| Compound | Space group | Case | Functional | Result |
|---|---|---|---|---|
| cubic BaHg | Pm-3m | - | r2SCAN+rVV10 | minimum plasma frequency over polarization directions 5.13 eV; flat-surface solar absorptance 33 %; plasmonic quality factor −ε1/ε2 at 633 nm 0.60; reflectance at 633 nm 61 %; visible light transmittance of a film 10 nm thick 36 %; 633 nm reflectivity contrast between light polarizations 0 points |
| Li3Sr2Al | P63/mmc | wavelength: 300, thickness: 10 | DFT (PBE) | minimum plasma frequency over polarization directions 2.52 eV; reflectance at 300 nm 40 %; plasmonic quality factor −ε1/ε2 at 300 nm 0.70; CIE 1976 lightness (L*) 85; a* value -1; CIELAB yellow-blue coordinate b* 2 |
| tetragonal Li5PtBi2 | P-4m2 | wavelength: 633, thickness: 10 | r2SCAN meta-GGA | minimum plasma frequency over polarization directions 3.19 eV; ωp,mid/ωp,max (principal values) 1; reflectance at 633 nm 27 %; plasmonic quality factor −ε1/ε2 at 633 nm 0.00; CIE 1976 lightness (L*) 63; a* value -3 |
| tetragonal Li6AlSn | P4/mmm | - | r2SCAN meta-GGA | minimum plasma frequency over polarization directions 5.32 eV; flat-surface solar absorptance 30 %; plasmonic quality factor −ε1/ε2 at 800 nm 3.96; reflectance at 800 nm 89 %; visible light transmittance of a film 10 nm thick 82 %; 800 nm reflectivity contrast between light polarizations 2 points |
| trigonal Ag6ClF2 | P-3m1 | - | r2SCAN+rVV10 | minimum plasma frequency over polarization directions 2.06 eV; flat-surface solar absorptance 50 %; plasmonic quality factor −ε1/ε2 at 633 nm 0.00; reflectance at 633 nm 46 % |
| Cr2B3 | Cmcm | wavelength: 450, thickness: 10 | DFT (PBEsol) | minimum plasma frequency over polarization directions 3.01 eV; reflectance at 450 nm 48 %; plasmonic quality factor −ε1/ε2 at 450 nm 0.00; CIE 1976 lightness (L*) 76; a* value 3; CIELAB yellow-blue coordinate b* 1 |
| orthorhombic NaLaRhH6 | Pmmm | wavelength: 633, thickness: 10 | r2SCAN+rVV10 | minimum plasma frequency over polarization directions 0.90 eV; energy width ΔE of the transparent range above the lowest plasmon resonance 0.66 eV; reflectance at 633 nm 39 %; plasmonic quality factor −ε1/ε2 at 633 nm 0.00; CIE 1976 lightness (L*) 62; a* value 8 |
| hexagonal MgCuGa | P63/mmc | wavelength: 250, thickness: 10 | DFT (PBEsol) | minimum plasma frequency over polarization directions 7.34 eV; ωp,mid/ωp,max (principal values) 0.87; reflectance at 250 nm 66 %; plasmonic quality factor −ε1/ε2 at 250 nm 1.41; CIE 1976 lightness (L*) 86; a* value -3 |